First-principles data

The (102) surface of ZrSeS2 (P21/m) (ending in half a plane of S over half a plane of S, Zr, half a plane of S, Se, Se, half a plane of S and Zr) was studied in r²SCAN+rVV10, where its mean of the two principal surface stresses (tension positive) equals 0.3 N/m.
Within r²SCAN+rVV10, the (1110) surface of Hg4CdTeSe4 (I-4m2) (ending in Hg4CdTeSe4 over Hg4CdTeSe4) is found to have a mean of the two principal surface stresses (tension positive) of 0.4 N/m.
tetragonal Zr4GeP (001) (#124) (half a layer of GeP termination above 4 Zr) was studied in DFT-r2SCAN, where its mean of the two principal surface stresses (tension positive) equals 1.1 N/m.
AuCd-type NbPt (001) (Pt termination above Nb) was studied in DFT-r2SCAN, where its mean of the two principal surface stresses (tension positive) equals 0.9 N/m.
Within r²SCAN+U, the (0001) surface of trigonal scandium indium tungsten oxide (ScInW2O8) (#164) (half a layer of In termination above O) is found to have a mean of the two principal surface stresses (tension positive) of -0.2 N/m.
Within r²SCAN+rVV10, monoclinic La6As5Se (10-1) (#12) (La6As5Se termination above La6As5Se) is found to have a mean of the two principal surface stresses (tension positive) of 1.1 N/m.
niobium gallium carbide MAX phase (10-10) (#194) (half a layer of C termination above Nb2Ga) was studied in DFT-r2SCAN, where its mean of the two principal surface stresses (tension positive) equals 0.6 N/m.
Within r²SCAN+rVV10, the (102) surface of Ba5Hf4S13 (I4/mmm) (ending in BaS over HfS2) is found to have a mean of the two principal surface stresses (tension positive) of 0.7 N/m.
Within DFT-r2SCAN, the (110) surface of tetragonal calcium zinc nitride (Ca2ZnN2) (#139) (Ca2ZnN2 termination above Ca2ZnN2) is found to have a mean of the two principal surface stresses (tension positive) of 1.4 N/m.
monoclinic Ca2SnO2S2 (001) (#12) (S termination above Ca) was studied in DFT-r2SCAN, where its mean of the two principal surface stresses (tension positive) equals 1.1 N/m.
Within DFT-r2SCAN, the (010) surface of orthorhombic strontium niobium oxide (Sr5Nb5O17) (#58) (O termination above Sr) is found to have a mean of the two principal surface stresses (tension positive) of 0.0 N/m.
The (001) surface of ZnPt3O6 (Cmmm) (ending in half a plane of Pt2O2 over ZnPtO4) was studied in DFT-r2SCAN, where its mean of the two principal surface stresses (tension positive) equals -1.0 N/m.
The (101) surface of orthorhombic zinc manganese scandium sulfide (ZnMnScS4) (#74) (half a layer of Sc termination above Zn) was studied in DFT-r2SCAN, where its mean of the two principal surface stresses (tension positive) equals 0.0 N/m.
orthorhombic Co2(TeO3)F2 (010) (#62) (F termination above Co) was studied in r²SCAN+U, where its mean of the two principal surface stresses (tension positive) equals 1.3 N/m.
Within r²SCAN+rVV10, tetragonal ordered Mg0.5Cd0.5Te (112) (#115) (MgCdTe2 termination above MgCdTe2) is found to have a mean of the two principal surface stresses (tension positive) of 0.3 N/m.
monoclinic GeBr2F10 (011) (#14) (F (out of 3 F) termination above F, Br, F, F, 2 F (out of 3 F) and BrF) was studied in r²SCAN+rVV10, where its mean of the two principal surface stresses (tension positive) equals 0.1 N/m.
Within DFT-r2SCAN, tetragonal CaScS2F (111) (#129) (Ca termination above S) is found to have a mean of the two principal surface stresses (tension positive) of 0.9 N/m.
The (110) surface of orthorhombic Ba3Sn5 intermetallic (#63) (Sn termination above Sn and 2 Ba) was studied in DFT-r2SCAN, where its mean of the two principal surface stresses (tension positive) equals 0.0 N/m.
Within DFT-r2SCAN, the (001) surface of tetragonal zinc beryllium selenide (Zn3BeSe4) (#121) (half a layer of Zn termination above 2 Se) is found to have a mean of the two principal surface stresses (tension positive) of -0.2 N/m.
The (101) surface of tetragonal MgTaIr2 intermetallic (#139) (half a layer of Mg termination above Ir) was studied in DFT-r2SCAN, where its mean of the two principal surface stresses (tension positive) equals 3.0 N/m.
Within DFT-r2SCAN, the (100) surface of orthorhombic yttrium nickel silicide (YNiSi) (#62) (Y termination above NiSi) is found to have a mean of the two principal surface stresses (tension positive) of 1.7 N/m.
The (010) surface of Nb4SiTe4 (Pbam) (ending in Te over Te and Nb) was studied in r²SCAN+rVV10, where its mean of the two principal surface stresses (tension positive) equals 0.1 N/m.
Within DFT-r2SCAN, the (10-14) surface of rhombohedral scandium gold aluminum germanide (ScAuAl4Ge2) (#166) (Al termination above Al and Ge) is found to have a mean of the two principal surface stresses (tension positive) of 1.2 N/m.
α-molybdenum diboride (10-11) (#191) (B termination above Mo) was studied in DFT-r2SCAN, where its mean of the two principal surface stresses (tension positive) equals 5.1 N/m.
Within DFT-r2SCAN, brookite titania (010) (#61) (O termination above Ti) is found to have a mean of the two principal surface stresses (tension positive) of -2.8 N/m.
Within DFT-r2SCAN, the (001) surface of monoclinic chromium rhodium telluride (CrRh2Te4) (#12) (Te termination above Rh) is found to have a mean of the two principal surface stresses (tension positive) of 1.1 N/m.
The (010) surface of orthorhombic silver tetrathiophosphate (Ag3PS4) (#31) (2 S termination above 2 Ag) was studied in DFT-r2SCAN, where its mean of the two principal surface stresses (tension positive) equals 0.2 N/m.
The (111) surface of monoclinic gallium aluminum oxide (Ga2Al3O8) (#12) (O termination above O and Al) was studied in DFT-r2SCAN, where its mean of the two principal surface stresses (tension positive) equals 1.5 N/m.
The (010) surface of YSc4O (Cmcm) (ending in Y over Sc) was studied in DFT-r2SCAN, where its mean of the two principal surface stresses (tension positive) equals 2.0 N/m.
orthorhombic Ba6Ge5N2 (001) (#59) (2 Ba termination above BaGe2) was studied in DFT-r2SCAN, where its mean of the two principal surface stresses (tension positive) equals 0.6 N/m.
The (10-10) surface of hexagonal ytterbium silver silicide (YbAgSi) (#189) (half a layer of YbAgSi termination above Ag) was studied in DFT-r2SCAN, where its mean of the two principal surface stresses (tension positive) equals 0.3 N/m.
Within r²SCAN+rVV10, the (011) surface of orthorhombic potassium thioarsenate (K3AsS4) (#62) (S termination above KS) is found to have a mean of the two principal surface stresses (tension positive) of -0.1 N/m.